PtTeSe4, neutral Se vacancy (next to 2 Pt and 1 Te) in a sheet, 36-atom cell by r²SCAN → height between the outermost atoms 3.216 Å, mean outward shift of the defect site's first shell of neighbours -0.062 Å, largest shift of a host atom 0.329 Å